Relaxed structures from a DFT study of these cases:
- bulk polar (Pca21) Hf0.5Zr0.5O2; ordered alloy, stress-free
- bulk fcc Ir; stress-free
- a shorted capacitor of polar (Pca21) Hf0.5Zr0.5O2 (111) between Ir(111) electrodes; 6 cation planes thick, ordered alloy, fcc Ir strained to fit the film, abrupt single-domain model

They can include metastable forms, forms that only their symmetry keeps from distorting, and reference structures, such as a clean host or a free molecule. Many lattices were held, and may come from another functional. Learned potentials proposed many of the starting structures, and made any amorphous part.

A periodic stack of film and electrode (12 Hf, 35 Ir, 47 O and 12 Zr atoms), relaxed in r2SCAN+rVV10 with its third lattice vector free:
106
Lattice="-3.4862 6.227 0 -7.2698 0 0 -2.9142 -1.1489 29.116" pbc="T T T"
Hf -8.958 3.236 0.174
O -3.439 2.008 0.505
O -9.066 5.329 0.911
O -6.978 3.06 0.974
O -0.664 0.416 1.641
O -4.591 3.759 1.902
O -3.344 -0.017 2.046
O -9.141 3.21 2.29
O -5.479 1.171 2.738
Hf -3.548 2.027 2.732
Zr -7.282 2.1 2.853
Zr -8.675 5.267 2.97
Hf -5.167 5.353 3.052
O -6.928 4.114 3.495
O -1.762 1.198 3.779
O -10.503 5.129 3.853
O -4.11 2.54 4.611
O -8.079 5.85 4.937
O -6.837 2.117 5.039
O -5.354 5.333 5.192
O -8.968 3.302 5.644
Hf -7.017 4.143 5.699
Zr -3.509 4.221 5.808
Zr -1.411 1.169 5.895
Hf -5.17 1.255 6
O -6.947 0.008 6.428
O -5.237 3.336 6.733
O -3.225 1.028 6.809
O -7.593 4.644 7.584
O -8.071 1.759 7.868
O -10.313 4.237 7.977
O -5.359 1.223 8.133
O -5.188 5.438 8.554
Hf -7.031 0.04 8.653
Zr -3.522 0.104 8.749
Zr -4.905 3.309 8.841
Hf -8.647 3.379 8.947
O -3.159 2.121 9.369
O -8.742 5.457 9.701
O -6.701 3.164 9.786
O -7.631 0.572 10.527
O -4.24 3.954 10.739
O -3.055 0.069 10.915
O -8.824 3.366 11.088
O -5.188 1.308 11.486
Hf -3.252 2.155 11.518
Zr -7.017 2.208 11.721
Zr -8.348 5.385 11.798
Hf -4.86 5.491 11.932
O -6.57 4.228 12.427
O -8.84 1.373 12.615
O -10.16 5.398 12.761
O -3.996 2.898 13.233
O -4.178 -0.075 13.735
O -6.613 1.935 13.866
O -4.977 5.614 14.104
O -8.571 3.626 14.173
Zr -10.509 4.269 14.56
Hf -6.795 4.463 14.641
Zr -8.42 1.426 14.741
Hf -4.856 1.485 14.771
O -10.252 2.109 15.293
O -5.089 3.513 15.338
Ir -7.15 5.448 17.24
Ir -8.248 0.123 17.284
Ir -5.705 0.973 17.26
Ir -10.288 1.894 17.346
Ir -7.699 2.801 17.31
Ir -9.724 4.605 17.306
Ir -5.095 3.683 17.362
Ir -4.115 0.726 19.488
Ir -8.768 1.609 19.508
Ir -6.151 2.492 19.504
Ir -10.808 3.399 19.491
Ir -8.189 4.292 19.518
Ir -5.589 5.17 19.476
Ir -6.747 -0.167 19.553
Ir -5.182 -0.443 21.734
Ir -9.844 0.44 21.716
Ir -7.215 1.338 21.733
Ir -4.603 2.224 21.727
Ir -9.249 3.11 21.731
Ir -6.649 3.996 21.732
Ir -11.293 4.884 21.721
Ir -8.287 0.164 23.869
Ir -10.34 1.923 23.949
Ir -5.088 3.71 23.932
Ir -3.662 -0.742 23.955
Ir -5.659 1.059 23.983
Ir -7.695 2.827 23.955
Ir -9.745 4.597 23.952
Ir -9.335 -0.99 26.051
Ir -6.763 -0.135 26.097
Ir -8.738 1.635 26.077
Ir -10.808 3.423 26.077
Ir -4.106 0.732 26.156
Ir -6.181 2.552 26.187
Ir -8.222 4.311 26.201
O -10.807 3.343 28.056
O -3.98 0.5 28.206
O -6.226 3 28.298
O -8.556 0.026 28.628
O -8.405 4.196 28.56
Hf -6.451 5.041 28.897
Zr -8.101 2.021 29.04
Zr -10.303 5.078 29.046

A periodic stack of film and electrode (12 Hf, 35 Ir, 47 O and 12 Zr atoms), relaxed in r2SCAN+rVV10 with its third lattice vector free:
106
Lattice="-3.4862 6.227 0 -7.2698 0 0 -3.1163 -1.442 29.3051" pbc="T T T"
Hf -8.979 3.239 0.153
O -3.457 2.014 0.507
O -9.078 5.334 0.893
O -7.008 3.067 0.978
O -0.665 0.413 1.64
O -4.625 3.74 1.922
O -3.368 -0.007 2.051
O -9.167 3.219 2.284
Hf -3.566 2.027 2.702
O -5.498 1.166 2.774
Zr -7.294 2.105 2.817
Zr -8.687 5.269 2.933
Hf -5.184 5.36 3.014
O -6.957 4.12 3.501
O -1.765 1.212 3.774
O -10.518 5.118 3.851
O -4.102 2.522 4.622
O -8.12 5.829 4.959
O -6.854 2.127 5.056
O -5.376 5.339 5.17
O -8.983 3.296 5.7
Hf -7.029 4.148 5.679
Zr -3.518 4.229 5.763
Zr -8.7 1.166 5.863
Hf -5.177 1.256 5.974
O -6.983 0.01 6.434
O -5.232 3.358 6.73
O -3.234 1.003 6.823
O -7.588 4.637 7.605
O -8.126 1.729 7.897
O -10.324 4.252 8.004
O -5.371 1.228 8.116
Hf -7.031 0.048 8.637
O -5.204 5.417 8.634
Zr -3.517 0.118 8.753
Zr -4.891 3.312 8.817
Hf -8.655 3.389 8.896
O -3.198 2.116 9.405
O -6.709 3.058 9.745
O -8.708 5.513 9.748
O -7.596 0.504 10.535
O -4.323 3.863 10.8
O -3.081 0.128 11.033
O -8.832 3.356 11.038
Zr -7.057 2.204 11.601
Hf -3.199 2.209 11.571
Zr -8.316 5.31 11.875
Hf -4.863 5.454 11.999
O -5.207 1.378 12.085
O -6.575 4.072 12.418
O -8.69 1.409 12.676
O -10.157 5.296 12.681
O -3.716 2.998 13.352
O -4.171 -0.26 13.749
O -1.577 -0.683 14.123
Hf -4.859 1.536 14.316
O -8.473 3.506 14.459
O -6.623 0.654 14.732
Zr -10.547 4.548 14.741
Zr -8.516 1.439 14.96
Hf -6.819 4.578 14.984
O -5.227 3.324 15.324
O -3.206 1.499 15.42
Ir -8.498 -0.185 17.444
Ir -9.956 4.292 17.433
Ir -5.919 0.687 17.493
Ir -3.28 1.574 17.499
Ir -7.938 2.491 17.496
Ir -5.322 3.367 17.467
Ir -7.39 5.156 17.465
Ir -11.048 3.091 19.647
Ir -6.975 -0.474 19.694
Ir -4.355 0.43 19.674
Ir -9.008 1.312 19.664
Ir -6.384 2.195 19.663
Ir -8.432 3.984 19.703
Ir -5.818 4.856 19.655
Ir -5.419 -0.744 21.899
Ir -10.084 0.129 21.871
Ir -7.454 1.037 21.89
Ir -4.836 1.923 21.901
Ir -9.492 2.803 21.895
Ir -6.877 3.689 21.893
Ir -11.515 4.593 21.874
Ir -8.517 -0.141 24.042
Ir -3.892 -1.04 24.116
Ir -5.895 0.753 24.145
Ir -10.572 1.62 24.116
Ir -7.93 2.522 24.111
Ir -5.327 3.404 24.102
Ir -9.986 4.296 24.112
Ir -8.97 1.333 26.246
Ir -11.035 3.116 26.244
Ir -13.058 4.928 26.219
Ir -6.993 -0.444 26.278
Ir -4.341 0.422 26.324
Ir -8.448 4.005 26.33
Ir -6.413 2.251 26.353
O -11.023 3.039 28.229
O -4.219 0.204 28.385
O -6.455 2.704 28.476
O -8.632 3.899 28.83
O -8.793 -0.242 28.854
Hf -6.678 4.75 29.047
Zr -7.04 -1.433 29.18
Zr -8.324 1.737 29.203
